Calculated properties

At the transition-state theory on optB88-vdW//r2SCAN+rVV10 level, the reaction N-H* + MoO2Cl2 → N-MoOCl2(OH)* at a full inhibitor layer of butanethiol (bound by BuSH + NH2* → C4H9S* + NH3; 3.4 per nm²), less one molecule per cell, on NH2- and H-passivated Si(100)-(2×1) with one of each on every dimer and the NH2 groups lined up on a single side of the row (at a gas pressure of 10 Pa, in a 1.18 nm² simulation cell) (remark: not checked against measurements; with estimated vibrations) shows a log10 of the rate constant of the reaction from the adsorbed state in s⁻¹ (400 °C) of -3.4.

According to transition-state theory on rev-vdW-DF2//r2SCAN+rVV10, the reaction Si(NCO)4 → Si(NCO)3* + NCO* at a full inhibitor layer of butanethiol (bound by BuSH → C4H9S* + ½ H2; 6.1 per nm²), less one molecule per cell, on bare (111) face of copper (at a gas pressure of 10 Pa, in a 1.48 nm² simulation cell) (remark: not checked against measurements; a higher saddle may lie on the way; from a constrained structure, not a true saddle; with estimated vibrations) has a log10 of the rate constant of the reaction from the adsorbed state in s⁻¹ (250 °C) of -16.5.

At the transition-state theory on HSE06-D3(BJ)//r2SCAN+rVV10 level, the reaction [C9H21NO3Si]H* + Ru(EtCp)2 → [C9H21NO3Si]Ru(EtCp)* + EtCpH (Ru(EtCp)2 = bis(ethylcyclopentadienyl)ruthenium) at a full inhibitor layer of (3-aminopropyl)triethoxysilane (bound by APTES → SiC9H22NO3* + H*; 1.7 per nm²), less one molecule per cell, on amorphous Si3N4 with 4.3 NH2 and 4.3 NH per 100 Å² of surface (at a gas pressure of 10 Pa, in a 1.16 nm² simulation cell) (remark: not checked against measurements; its edge-sharing tetrahedra may be unusually reactive; one patch of a glass that a learned potential made; the slab has a lower form; with estimated vibrations) shows a log10 of the rate constant of the reaction from the adsorbed state in s⁻¹ (250 °C) of -19.9.

At the transition-state theory on HSE06-D3(BJ)//r2SCAN+rVV10 level, the reaction O-[C3H9Si]* + HfCpCl3 → O-Hf(C5H5)Cl2* + [C3H9Si]Cl (HfCpCl3 = trichloro(cyclopentadienyl)hafnium) at a full inhibitor layer of (dimethylamino)trimethylsilane (bound by SiMe3(NMe2) + H* → SiC3H9* + C2H7N; 2.5 per nm²) on amorphous HfO2 with 6.7 OH/nm² (at a gas pressure of 10 Pa, in a 1.19 nm² simulation cell) (remark: not checked against measurements; one patch of a glass that a learned potential made; with estimated vibrations) shows a log10 of the rate constant of the reaction from the adsorbed state in s⁻¹ (250 °C) of -12.0.

According to transition-state theory on optB88-vdW//r2SCAN+rVV10, the reaction RuCpEt(CO)2 → Ru(C5H5)Et(CO)* + CO* (RuCpEt(CO)2 = dicarbonyl(cyclopentadienyl)(ethyl)ruthenium) at a full inhibitor layer of butanethiol (bound by BuSH → C4H9S* + ½ H2; 5.7 per nm²), less one molecule per cell, on bare (0001) face of ruthenium (at a gas pressure of 10 Pa, in a 1.57 nm² simulation cell) (remark: not checked against measurements; from a constrained structure, not a true saddle; the inhibitors move aside, over an unknown barrier; the top may be a constrained point on the way into the layer; with estimated vibrations) has a log10 of the rate constant of the reaction from the adsorbed state in s⁻¹ (250 °C) of -2.7.

According to transition-state theory on rev-vdW-DF2//r2SCAN+rVV10, the reaction Ru(EtCp)2 → C14H17Ru* + H* (by C-H scission, with the H going to the surface's O; Ru(EtCp)2 = bis(ethylcyclopentadienyl)ruthenium) on 0.50 ML O/Mo(110) in the (2×1) phase (3-fold hollow sites) (at a gas pressure of 10 Pa, in a 1.12 nm² simulation cell) (remark: this method missed its lab check on sticking probabilities; crowded by its periodic images; with estimated vibrations) has a log10 of the rate constant of the reaction from the adsorbed state in s⁻¹ (250 °C) of 8.7.

At the transition-state theory on optB88-vdW//r2SCAN+rVV10 level, the reaction HfI4 → HfI3* + I* at a full inhibitor layer of ethanol (bound by EtOH → C2H5O* + ½ H2; 6.7 per nm²), less one molecule per cell, on bare (110) face of tungsten (at a gas pressure of 10 Pa, in a 1.48 nm² simulation cell) (remark: not checked against measurements; from a constrained structure, not a true saddle; the inhibitors move aside, over an unknown barrier; the reference layer relaxed to a lower form; the top may be a constrained point on the way into the layer; with estimated vibrations) shows a log10 of the rate constant of the reaction from the adsorbed state in s⁻¹ (250 °C) of 5.0, a log10 of the reverse rate constant in s⁻¹ (250 °C) of 12.0 and a log10 of the forward rate per site in s⁻¹, ignoring the reverse reaction (250 °C) of -3.7.

At the transition-state theory on ωB97M-V//r2SCAN+rVV10 level, the reaction Mo(CO)6 → Mo(CO)5* + CO at a full inhibitor layer of octylphosphonic acid (bound by OctPO3H2 + OH* → PC8H18O3* + H2O; 4.1 per nm²) on amorphous SiO2 with 4.1 OH/nm² (at a gas pressure of 10 Pa, in a 1.45 nm² simulation cell) (remark: not checked against measurements; from a constrained structure, not a true saddle; one patch of a glass that a learned potential made; the slab has a lower form; with estimated vibrations) shows a log10 of the rate constant of the reaction from the adsorbed state in s⁻¹ (250 °C) of -45.1.

According to transition-state theory on rev-vdW-DF2//r2SCAN+rVV10, the reaction O-H* + Ru(EtCp)2 → O-Ru(EtCp)* + EtCpH (Ru(EtCp)2 = bis(ethylcyclopentadienyl)ruthenium) at a full inhibitor layer of (dimethylamino)trimethylsilane (bound by SiMe3(NMe2) + H* → SiC3H9* + C2H7N; 2.8 per nm²), less one molecule per cell, on native cobalt oxide, modelled as wurtzite CoO(0001) with 5.7 bridging OH/nm² (at a gas pressure of 10 Pa, in a 1.40 nm² simulation cell) (remark: not checked against measurements; this method nearly closes the oxide's gap; with estimated vibrations) has a log10 of the rate constant of the reaction from the adsorbed state in s⁻¹ (250 °C) of -11.1.

At the transition-state theory on optB88-vdW//r2SCAN+rVV10 level, the reaction Hf(NMe2)4 → Hf(NMe2)3* + NMe2* (Hf(NMe2)4 = tetrakis(dimethylamido)hafnium) at a full inhibitor layer of butylphosphonic acid (bound by BuPO3H2 → PC4H10O3* + ½ H2; 4.8 per nm²) on bare Pt(111) (1.67 nm² cell, gas at 10 Pa) (remark: not checked against measurements; a surface atom is drawn up, over an unknown barrier; from a constrained structure, not a true saddle; the inhibitors move aside, over an unknown barrier; with estimated vibrations) shows a log10 of the rate constant of the reaction from the adsorbed state in s⁻¹ (250 °C) of -23.3.

At the transition-state theory on optB88-vdW//r2SCAN+rVV10 level, the reaction Ru(tmm)(CO)3 → Ru(tmm)(CO)2* + CO* (Ru(tmm)(CO)3 = tricarbonyl(trimethylenemethane)ruthenium) at a full inhibitor layer of CF3C2H4SH (bound by CF3C2H4SH → C3H4SF3* + ½ H2; 5.6 per nm²) on bare TiN(100) (1.78 nm² cell, gas at 10 Pa) (remark: not checked against measurements; from a constrained structure, not a true saddle; with estimated vibrations) shows a log10 of the rate constant of the reaction from the adsorbed state in s⁻¹ (250 °C) of -71.6.

At the transition-state theory on optB88-vdW//r2SCAN+rVV10 level, the reaction RuCp2 → Ru(C5H5)* + C5H5* (RuCp2 = bis(cyclopentadienyl)ruthenium) on adsorbate-free (010) face of NiSi (Miller indices referred to the Pnma cell with b shortest) (at a gas pressure of 10 Pa, in a 1.13 nm² simulation cell) (remark: r2SCAN+rVV10 missed its lab check on sticking probabilities; a higher saddle may lie on the way; a structure isn't fully relaxed; crowded by its periodic images; the adsorbed molecule has a nearly broken bond; the path was followed in a higher electronic state; the slab has a lower form) shows a log10 of the rate constant of the reaction from the adsorbed state in s⁻¹ (250 °C) of -0.5.